Computed values

| formula | symmetry | system | method | remark | result |
|---|---|---|---|---|---|
| baddeleyite-type hafnia | - | In incorporated on the Hf sublattice (InHf), Q = +1, S = 1, ~C1 | HSE06 | a lower, rearranged state exists | total spin-up minus spin-down population of the Hf atoms -0.06 electrons; total spin-up minus spin-down population of the In atoms 0.00 electrons; total spin-up minus spin-down population of the O atoms 2.07 electrons |
| hafnium orthosilicate (HfSiO4) | I4_1/amd | oxygen divacancy (VO–VO), defect charge -1, electron spin 1/2, point symmetry ~C1 | r2SCAN on HSE06 geometries | this charge is never the stable one | total spin-up minus spin-down population of the Hf atoms 0.53 electrons; total spin-up minus spin-down population of the O atoms 0.27 electrons; total spin-up minus spin-down population of the Si atoms 0.20 electrons |
| ordered Hf0.5Zr0.5O2 | Pc | O interstitial neighboring an O interstitial (O_i–O_i), ferroelectric orthorhombic phase with alternating (001) planes of Hf and Zr, q = -1, S = 1/2, near-C1 symmetry | PBEsol on HSE06 geometries | this charge is never the stable one | total spin-up minus spin-down population of the Hf atoms 0.02 electrons; total spin-up minus spin-down population of the O atoms 1.00 electrons; total spin-up minus spin-down population of the Zr atoms -0.01 electrons |